tetragonal iron trigallide (P4_2/mnm), uniaxially strained by -1.5% along [100] by GGA-PBEsol => directional harmonic mean hole mass ⟨1/mh*⟩⁻¹ 1.544 m_0, elastic strain energy 1.864 meV per atom, uniaxial stress σ (positive in tension) -2.513 GPa
tetragonal LaNOV (P4/mmm) by GGA-PBEsol => formation energy -1.35 eV/atom